PBEsol on HSE06 geometries predicts that the Mg-Mg pair (Mg<sub>Si</sub>–Mg<sub>Si</sub>) in 4H-carborundum in P6<sub>3</sub>mc (4H polytype, charge -1, spin 3/2, on the hexagonal site of Si and the quasi-cubic site of Si, about C1 symmetry, nucleus: C with 3 Si at 1.85 to 1.86 Å and 1 Mg at 2.15 Å, 3.49 Å from the atom with the most spin) has an isotropic HFCC for ¹³C of 7.34 MHz, a dipolar part of the ¹³C hyperfine interaction, (A∥ − A<sub>iso</sub>)/2 of 9.82 MHz and a Voronoi spin population of the atom of 0.317 electrons.

PBEsol on HSE06 geometries predicts that the Al–vacancy pair (Al<sub>C</sub>–V<sub>C</sub>) in cubic diamond (carbon) (charge 0, spin 1/2, about Cs symmetry, nucleus: C with 4 C at 1.53 to 1.54 Å, 5.17 Å from the atom with the most spin, mean of 2 alike) has an isotropic HFCC for ¹³C of 2.55 MHz, a dipolar part of the ¹³C hyperfine interaction, (A∥ − A<sub>iso</sub>)/2 of 0.90 MHz and a Voronoi spin population of the atom of 0.005 electrons.